DFT results

Compound  System  Theory  Remark  Initial-state Zn 1s core-level shift (CLS) from the mean Zn binding energy in the defect-free film [eV]  Initial-state zinc 1s core-electron binding energy minus that of the same atom without the defect [eV]
amorphous InGaZnO4  Zn atom (bonded to 4 O; 3.94 Å from the defect) at an O vacancy holding one H (charge +1; as H on metal; the missing O was bonded to 1 In and 3 Zn; nearest metals Zn at 1.8 Å, Zn at 2.0 Å, In at 2.2 Å, Zn at 2.6 Å and Ga at 3.3 Å)  r2SCAN  not checked against measurements; a learned potential made the glass; without the cell's charged background, about 0.2 eV higher per unit of positive charge; with the core hole its sign may differ  0.17  0.10